Simulation summary

The (100) surface of Pd7B4 (C2/c) was studied in r2SCAN, where its surface energy per unit area equals 1.45 J/m².

The (150) surface of CuBeAlSiPN5 (C2221) was studied in r2SCAN, where its surface energy per unit area equals 2.38 J/m².

A (10-11) slab of KAg3GaTa3O12 (R-3, no. 148) was studied in r2SCAN, where its surface energy per unit area equals 1.03 J/m².

Within r2SCAN+rVV10, a (10-1) slab of Na2MgHfTe4 (P2/m, no. 10) (remark: may be polar) is found to have a surface energy per unit area of 0.46 J/m².